First-principles data

crystal, space group, system, method, mean Bader charge on 3 Hf atoms at 3.4 Å from the defect centre [e], Bader charge of one O atom 3.4 Å from the defect center [e], mean Bader charge on 2 Hf atoms at 3.6 Å from the defect centre [e], Bader charge of one O atom 3.6 Å from the defect center [e], Bader charge of one O atom 4.3 Å from the defect center [e]
monoclinic HfO2, P2_1/c, "Ag incorporated on the Hf sublattice, charge state +1", r²SCAN, 2.65, -1.29, 2.66, -1.29, -1.31